[r2SCAN] BaCaF4 (#36): density = 3.98 g/cm³, energy above competing phases = 71 meV/atom, cohesive energy = 5.42 eV/atom
[r2SCAN] ScAl2C2 (P-3m1): density = 3.51 g/cm³, energy above competing phases = 92 meV/atom, states at Fermi level = 0.21 per eV per atom
[r2SCAN+rVV10] ZnIBr (P2221): density = 4.63 g/cm³, energy above competing phases = 8 meV/atom, cohesive energy = 2.37 eV/atom
[r2SCAN] Li3Pd4Pb (#139): density = 9.21 g/cm³, energy above competing phases = -10 meV/atom, cohesive energy = 3.43 eV/atom, states at Fermi level = 0.21 per eV per atom
[r2SCAN+rVV10] YAuO2 (#194): density = 8.09 g/cm³, energy above competing phases = 90 meV/atom, cohesive energy = 5.92 eV/atom
[r2SCAN] Cs2Nb3TcO12 (#160): density = 4.80 g/cm³, energy above competing phases = 45 meV/atom, cohesive energy = 5.87 eV/atom
[r2SCAN] Ga2SiO5 (#36): density = 3.87 g/cm³, energy above competing phases = 91 meV/atom, cohesive energy = 5.42 eV/atom
[r2SCAN+rVV10] CsZnSb (#194): density = 4.97 g/cm³, energy above competing phases = -80 meV/atom, cohesive energy = 2.26 eV/atom
[r2SCAN+rVV10] LiAsTe2 (R-3m): density = 5.52 g/cm³, energy above competing phases = 54 meV/atom, cohesive energy = 2.80 eV/atom
[r2SCAN] C49 ZrSi2: density = 4.87 g/cm³, energy above competing phases = -4 meV/atom, cohesive energy = 5.67 eV/atom, states at Fermi level = 0.21 per eV per atom [measured: density 4880 kg/m³, or 4.88 g/cm³ (orthorhombic)]
[r2SCAN] LiGd2S3 (#15): density = 5.45 g/cm³, energy above competing phases = 15 meV/atom, cohesive energy = 5.22 eV/atom, states at Fermi level = 0.29 per eV per atom
[r2SCAN+rVV10] Y4Ga2Te3 (#164): density = 6.19 g/cm³, energy above competing phases = 29 meV/atom, cohesive energy = 4.78 eV/atom, states at Fermi level = 0.34 per eV per atom
[r2SCAN] YbNi2P2 (#139): density = 8.54 g/cm³, energy above competing phases = -47 meV/atom, cohesive energy = 4.66 eV/atom, states at Fermi level = 0.54 per eV per atom
[r2SCAN] CeYbN2 (R-3m): density = 9.36 g/cm³, energy above competing phases = 7 meV/atom, cohesive energy = 5.57 eV/atom, states at Fermi level = 0.97 per eV per atom
[r2SCAN] Cs2TlI3 (#164): density = 4.41 g/cm³, cohesive energy = 2.63 eV/atom
[r2SCAN+rVV10] TlNdS2 (#166): density = 6.20 g/cm³, energy above competing phases = -9 meV/atom
[r2SCAN+rVV10] AgScS2 (#156), spin polarization neglected: density = 4.37 g/cm³, cohesive energy = 4.81 eV/atom
[r2SCAN] Pb3TiO6 (#8): density = 8.45 g/cm³, energy above competing phases = 46 meV/atom, cohesive energy = 4.80 eV/atom
[r2SCAN] Tl3FeI2F4 (#123): density = 6.99 g/cm³, energy above competing phases = 32 meV/atom, cohesive energy = 3.43 eV/atom
[r2SCAN] CdTh(PO4)2 (#2): density = 6.25 g/cm³, energy above competing phases = -26 meV/atom, cohesive energy = 5.84 eV/atom
[PBEsol] TiMoB4 (#71): density = 6.13 g/cm³, states at Fermi level = 0.32 per eV per atom
[LDA] ZrTiO4 (#29): density = 5.44 g/cm³ [measured: ZrTiO4 (orthorhombic, Pbcn): density 5.15 g/cm³ (theoretical density from unit cell)]
[r2SCAN] ThPtSi (P-6m2): density = 11.84 g/cm³, energy above competing phases = 19 meV/atom, cohesive energy = 6.67 eV/atom, states at Fermi level = 0.60 per eV per atom
[r2SCAN+rVV10] Hg2Sb3Br (#15): density = 7.48 g/cm³, energy above competing phases = 2 meV/atom, cohesive energy = 2.06 eV/atom